r2SCAN predicts that InGaZnO₄ in the R3m structure with 11.1% B occupancy of the Zn positions (dopant density 1.4×10²¹ cm⁻³) (Ga and Zn on separate crystal planes, periodically arranged neutral dopants, cell fixed to the undoped r2SCAN one, site point group m, spin-orbit interaction omitted) (remark: the same calculation in HSE06 missed its lab check; another form is close in energy, and other methods may prefer it) has a theoretical electron-induced band gap change in the pristine host (jellium model, equal carrier density) of -0.002 eV, an optical gap widening in a charged cell of the undoped host with as many extra electrons and a uniform positive background of 1.355 eV, an optical effective mass m*_opt of the dopant-free host with as many extra electrons and a uniform neutralizing background of 0.465 mₑ and an unscreened Drude plasma energy with the dopants replaced by jellium at the same free-electron density of 2.01 eV.
r2SCAN ΔSCF gives boron-site magnesium next to boron-site silicon in h-BN (P6₃/mmc) (at the measured lattice, charge 0, atom: N with 1 B at 1.39 Å, 1 Si at 1.61 Å and 1 Mg at 1.97 Å, 1.6 Å from the defect) (remark: such values missed their lab check) a N 1s BE shift vs. pristine crystal of -2.01 eV, an initial-state N 1s binding-energy shift with respect to the pristine crystal of -1.83 eV and a core-hole screening component of the nitrogen 1s XPS chemical shift vs. the defect-free crystal of -0.18 eV.
PBEsol gives a periodically ordered alloy containing 1 Si_As per 8 As lattice sites in AsGa (F4̄3m) (neutral Ga₈As₇Si supercell, space group F4̄3m, (111)[112̄] shear, all other stress components relaxed) a shear stress (true) at 1.4% applied shear strain of 0.36 GPa, a shear stress (true) at 3.5% applied shear strain of 0.90 GPa, a shear stress (true) at 7% applied shear strain of 1.75 GPa, a shear stress (true) at 10.5% applied shear strain of 2.58 GPa, a shear stress (true) at 14% applied shear strain of 3.29 GPa and a shear stress (true) at 17.5% applied shear strain of 3.89 GPa.
ωB97X-D3(BJ) gives gaseous AsMe2(OtBu)⁺ (doublet, cation of: (tert-butoxy)dimethylarsine) a zero point energy (ZPE) of 5.485 eV.
PBE0-D3(BJ) gives the gas-phase reaction BMe2(NHtBu) → BMe2(NH2) + Me2C=CH2 (remark: not checked against measurements) a one-step activation entropy at 298 K and 1 bar of 19 J/(mol K).
HISS predicts that a ruthenium interstitial in 4H-CSi (total magnetization (μB): 1 for q = +1, 0 for q = 0, metastable minimum for q = +1) (remark: one charge is never the lowest (negative U); such values missed their lab check) has a PL band width W(0 K) for electron capture by the +1 state of 0.44 eV and an emission bandwidth at 0 K for hole capture by a center of charge 0 of 0.40 eV.
r2SCAN on r2SCAN+rVV10 geometries predicts that the reaction Si-Si + H2S → Si-SH + H-Si of one molecule with one Si-Si bond in a-Si:H with 10 at.% H (H₁₂Si₁₀₈ model) (arithmetic mean across 3 typical bonds) (remark: barely checked against measurements; a learned potential made the glass; probably about 0.2 eV too low, to judge by coupled cluster on molecules; many such bonds gave no path; at some sites the attacked bond doesn't fully break; at some sites it includes the molecule's move from another atom, where it may react more easily) has an activation energy relative to the molecule's lowest-energy state next to the bond of 1.04 eV.
r2SCAN predicts that a regular Si-Si bond with added 2 F near the interface of SiO2 on relaxed Si0.25Ge0.75(001) (within Si₀.₂₅Ge₀.₇₅, 0.7 Å from interface no. 2) (remark: one site in one model; not checked against measurements) has a binding energy (positive if bound) relative to 2 separate atoms of interstitial F 8.6 Å into the Si0.25Ge0.75 (Fermi level at the VBM of Si0.25Ge0.75) of 4.22 eV, a binding energy (positive if bound) relative to 2 separate atoms of interstitial F 8.6 Å into the Si0.25Ge0.75 (Fermi level at mid-gap of Si0.25Ge0.75) of 3.75 eV and a binding energy (positive if bound) relative to 2 separate atoms of interstitial F 8.6 Å into the Si0.25Ge0.75 (Fermi level at the CBM of Si0.25Ge0.75) of 3.27 eV.